First-principles data

Bi2S3 (bismuth trisulfide), ultrathin sheet, uniaxial Δa/a0 = +6%, with a the shortest lattice vector
functional: HSE06@PBE
ionization potential: 6.81 eV

AuBr (gold monobromide), ultrathin sheet
functional: PBE
ionization potential: 5.83 eV